ordered HfS1.5Se0.5 [P21/m] was studied in r2SCAN+D3(BJ), where its volume equals 23.2 Å³/atom. the nickel antimonide Ni8Sb [I4/mmm] was studied in r2SCAN, where its volume equals 11.4 Å³/atom.